| Crystal | Symmetry | System | Method | Remark | Result |
|---|---|---|---|---|---|
| amorphous SiO2 with 4.1 OH per nm² | - | reaction Ru(PhEt)(Et-chd) → Ru(PhEt)* + Et-chd (Ru(PhEt)(Et-chd) = (1-ethyl-1,4-cyclohexadiene)(ethylbenzene)ruthenium) at a full inhibitor layer of acetic acid (bound by AcOH + OH* → C2H3O2* + H2O; 3.4 per nm²), 1.45 nm² cell, gas at 10 Pa | transition-state theory on rev-vdW-DF2//r²SCAN+rVV10 | not checked against measurements; from a constrained structure, not a true saddle; one patch of a glass that a learned potential made; the constraint may raise the top; the slab has a lower form; the true top may be higher; with estimated vibrations | log10 of the rate constant of the reaction from the adsorbed state in s⁻¹ (250 °C) -17.5 |
| reaction Ni(iPr-amd)2(g) + 2 SiH2I2(g) → NiSi2(s) + 2 CH3CH(CH3)NCCH2(g) + 2 CH3CN(g) + C2H2(g) + 4 H2(g) + 4 HI(g) | - | iPr-amd: N,N'-diisopropylacetamidinate | optB88-vdW//rev-vdW-DF2 | this method missed its lab check, putting depositions too far uphill | electronic reaction energy 10.13 eV; reaction free energy with each gas at 1 bar (200 °C) 1.64 eV; reaction free energy with each gas at 1 bar (300 °C) 0.18 eV; reaction free energy with each gas at 1 bar (400 °C) -1.29 eV |
| Ru_5 cluster on β-Si$_{3}$N$_{4}$(10$\bar{1}$0) with 4.5 NH$_{2}$ and 4.5 NH groups per nm² | - | lowest-energy geometry found, no chemical reaction with the support | rev-vdW-DF2 | the same calculation in r2SCAN+rVV10 missed its lab check; may include a change of the surface itself; an atom lies within the surface; rests on an intact structure that is metastable against reacting with the surface | binding energy per atom against isolated adatoms (positive if bound) 2.25 eV; energy to detach one atom as an isolated adatom 3.28 eV; energy per atom relative to the bulk metal 2.78 eV; binding energy per atom against free atoms (positive if bound) 4.38 eV; energy to split into adsorbed clusters of 3 and 2 atoms 5.21 eV |
| Pca2_1 ZrO$_{2}$ (101) slab in vacuum (8 cation layers) | - | polar c axis, coverage of 5 H$_{2}$O per 37 Å² on each face | PBEsol on r²SCAN+rVV10 geometries | not checked against measurements; it may have no barrier to the lower form; some molecules are loosely bound and turn easily; sensitive to the arrangement of H; only metastable | vacuum level at the polarization's positive face minus that at its negative face -3.39 eV |
| aqueous cleavage of the Si-F bond of Si(OSiH3)3-F (a cluster model of fluorinated SiO2) by water (helped by F⁻) | - | plus 3 explicit H2O, etchant conc. 1 M, proceeding associatively | ωB97M-V/C-PCM//B3LYP-D4 | this method missed its lab check | Gibbs energy of the product complex relative to the separated reactants (25 °C) 22.1 kJ/mol |
| ZB InP | - | B$_{\mathrm{i}}$ center, 1×10²⁰ cm⁻³ of defects in the +1 charge state, neglecting phonon-carrier scattering | PBEsol (partly with r²SCAN force constants) + T-matrix and Boltzmann transport | the same calculation in r2SCAN missed its lab check on dopants that give free carriers; the defect's scattering is probably a little low | lattice thermal conductivity at 300 K (free paths limited by boundaries to 20 nm) 3.33 W/(m K); lattice thermal conductivity at 300 K (free paths limited by boundaries to 100 nm) 6.19 W/(m K); lattice thermal conductivity at 300 K (free paths limited by boundaries to 1000 nm) 10.3 W/(m K) |
| ZnTe | F$\bar{4}$3m | intrinsic-type stacking fault on the (111) plane, compressed by 3% perpendicular to the plane, with the work term for that constant stress included, periodic images 48 Å apart | HSE06 on r²SCAN geometries | not checked against measurements | calculated band gap without the fault 2.245 eV |
| clean W(110) | - | Mo(CO)6 adsorbed on a full inhibitor layer of butylamine (bound by BuNH2 → C4H10N* + ½ H2; 6.1 per nm²), lateral cell area: 1.48 nm² | r²SCAN+rVV10 | - | shortest distance from the molecule's O to an inhibitor's H 2.62 Å; height of the precursor's Mo above the undisturbed layer's top heavy atom 4.0 Å; net Bader charge of the adsorbed molecule -0.08 e |
| La/Nb co-substituted Pca2₁ HfO$_{2}$ (La on 3.12% of cation sites, Nb on 3.12% of cation sites) | - | zero pressure, one Hf$_{30}$LaNbO$_{64}$ SQS | HSE06 | not checked against measurements | mean optical permittivity 4.46 |
| SiH3OCH(CH2N(CH3)2)(CH3) adsorbed on Cu(111) | - | - | r²SCAN+rVV10//rev-vdW-DF2 | the same calculation in rev-vdW-DF2 missed its lab check on binding energies; some starts fell apart, so it may be short-lived | harmonic free energy of adsorption at 10 Pa (200 °C) 0.44 eV; harmonic free energy of adsorption at 10 Pa (300 °C) 0.69 eV; harmonic free energy of adsorption at 10 Pa (400 °C) 0.94 eV |
| 4H-SiC | - | W$_{\mathrm{Si}}$ center, 4H, Si(k) site, q = +2 | PBEsol | from a small supercell, whose images affect the defect strongly | distance from W to C (the 4 nearest C) 1.96 Å; stretching force constant between W and C (the 4 nearest C) 19.2 eV/Å² |
| Ir(111) slab with a p(2×2) array of O adatoms in threefold fcc positions (¼ monolayer) | - | F atom (bonded to Ir of the surface; F-surface Ir 2.00 Å; one of 2 alike) of reacted NF3 (split into NO (with O from the slab, with no bond to the surface) and 3 × F (on Ir)), surface coverage 0.98 nm⁻² | RPBE ΔSCF on r²SCAN+rVV10 geometries | its lab check passed, but had no case like this; other products may be lower | core-level F 1s binding energy (from the Fermi level, calibrated to one measured line) 682.38 eV |
| In$_{2}$O$_{3}$ bulk | Ia-3 | etch reaction 1/2 In2O3(s) + 3 Hacac(g) → In(acac)3(g) + 1.5 H2O(g) | HSE06-D3(BJ)//r²SCAN+rVV10 | only r2SCAN+rVV10 has a lab check's verdict | overall reaction energy per atom removed 0.20 eV |
| gas-phase dissociative ionization e⁻ + Ti(NEtMe)3 → Ti(NEtMe)2 + NEtMe⁺ (rearranged) + 2 e⁻ | - | - | r²SCAN-D4//ωB97X-D3(BJ) | not checked against measurements | thermochemical threshold energy at 0 K 8.69 eV |
| aq. HO$_{2}$⁻ oxidation of SiH$_{2}$(SiH$_{3}$)-SiH$_{3}$ (Si-Si bond, Si cluster model) | - | 3 additional explicit waters, etchant concentration 1 mol L⁻¹, via a stepwise oxidation mechanism, not the lowest route located | ωB97M-V/C-PCM//B3LYP-D4 | this method missed its lab check | Gibbs energy barrier at 25 °C (largest rise from the reactants or any minimum reached first) 54.8 kJ/mol |
| aqueous conversion of [Ce(HO2)3(H2O)3] (roughly tricapped trigonal prismatic, doublet, ligand bound by 3 O and 3 OH, protonated at coordinated O ×3) to [Ce(HO2)3(H2O)] (capped octahedral, doublet, ligand bound by 3 O and 3 OH, protonated at coordinated O ×3) | - | balanced by liquid water; ligand, in any protonation state: peroxide | LC-ωPBE-D3(BJ)/SMD//B3LYP-D4 with no outer waters | not checked against measurements | standard Gibbs energy change at 25 °C -3.7 kJ/mol |